Within LDA, a neutral S vacancy (site 2 of 2) in Hf₃S₄Te₂ (P-3m1) (36 atoms per supercell, pure elements as reference) (remark: doubtful: it includes the strain energy of another functional's geometry) is found to have a ΔEf of 4.52 eV.

A neutral Pt vacancy (site 1 of 3) in Al₃Pt₄Y₂Ge (P-4m2) (30 atoms per supercell, pure elements as reference) was studied in HSE06 (remark: doubtful: it includes the strain energy of another functional's geometry), where its ΔEf equals 2.70 eV.

Within PBEsol, a neutral Ga-on-Sb antisite (site 4 of 4) in In5GaAs2Sb4 (P1) (36-atom cell, from the pure elements) is found to have a ΔEf of 1.10 eV.

Within HSE06, a neutral Ir vacancy in PdIrY₂C (P4/mmm) (40 atoms per supercell, pure elements as reference) (remark: doubtful: it includes the strain energy of another functional's geometry) is found to have a ΔEf of 4.02 eV.